AuAgCl$_{5}$ (gold silver chloride) (C2/m); vdW-DF-cx (remark: doubtful: it relaxed to a cell whose proportions differ from the given one's by over 8%); formation energy -0.41 eV per atom
FeCo$_{3}$Cd$_{4}$ intermetallic (P4/mmm); SevenNet-l3i5 (machine-learned potential) (remark: doubtful: it relaxed to a cell whose proportions differ from the given one's by over 8%); formation energy 0.37 eV per atom
YSeCl (Pmmn); r2SCAN+D3(BJ); formation energy -2.42 eV per atom
YScO$_{4}$ (yttrium scandium oxide) (Cm); SevenNet-0 (machine-learned potential); formation energy -2.86 eV per atom
GaCuSi$_{2}$O$_{6}$ (R3); DFT (PBEsol); formation energy -2.08 eV per atom
NbGaF$_{3}$ (niobium gallium fluoride) (Pm-3m); r2SCAN-L; formation energy -1.74 eV per atom
Ta$_{4}$AuHgC$_{2}$ (tantalum gold mercury carbide) (P-6m2); WC (remark: doubtful: it includes the strain energy of another functional's geometry); formation energy -0.46 eV per atom
PbMgZnSe$_{3}$ (lead magnesium zinc selenide) (P3m1); DFT-LDA (remark: doubtful: it includes the strain energy of another functional's geometry); formation energy -0.65 eV per atom
Zr2NiRu (Pmc21); optB88-vdW (remark: doubtful: it includes the strain energy of another functional's geometry); formation energy -0.52 eV per atom
CdBe3S3Se (Pmm2); DFT (PBEsol); formation energy -0.86 eV per atom
Pb$_{2}$ZrO$_{4}$ (lead zirconium oxide) (I4/mmm); vdW-DF; formation energy -2.31 eV per atom
HfPdCo intermetallic (I4mm); BEEF-vdW; formation energy -0.39 eV per atom
stannite ZnCu$_{2}$SiS$_{4}$ (I-42m); DFT (r2SCAN); formation energy -0.69 eV per atom
ScInAl$_{2}$N$_{4}$ (scandium indium aluminum nitride) (P3m1); DFT (PBEsol); formation energy -1.10 eV per atom
TiHfS$_{3}$Se (Pm); r2SCAN+D3(BJ); formation energy -1.64 eV per atom
Ni$_{7}$AuIn$_{4}$ intermetallic (P-6m2); DFT-LDA (remark: doubtful: it includes the strain energy of another functional's geometry); formation energy 0.01 eV per atom
Y$_{5}$Ti$_{3}$N$_{8}$ (yttrium titanium nitride) (I4/mmm), ordering with C2/m symmetry, 58% of pairs unlike; DFT-LDA (remark: doubtful: it includes the strain energy of another functional's geometry); formation energy -1.92 eV per atom
Hg2Cd2S3Te (Cm); DFT (r2SCAN); formation energy -0.43 eV per atom
GeHf$_{5}$N$_{8}$ (F-43m); WC; formation energy -1.68 eV per atom
ZnCuAgSiSe$_{4}$ (I-4); r2SCAN+rVV10; formation energy -0.43 eV per atom
CsMg$_{2}$Hg$_{2}$As$_{3}$ (cesium magnesium mercury arsenide) (Pmmm); vdW-DF (remark: doubtful: it includes the strain energy of another functional's geometry); formation energy -0.52 eV per atom
BeMg$_{4}$Se$_{5}$ (beryllium magnesium selenide) (I-4); DFT (PBEsol); formation energy -1.11 eV per atom
PtCu$_{6}$ intermetallic (Fmmm); MACE-MPA-0 (machine-learned potential); formation energy 0.02 eV per atom
Hg₂Sn₂TeSSe₂ (Cm); r2SCAN+rVV10 (remark: doubtful: it includes the strain energy of another functional's geometry); formation energy -0.22 eV per atom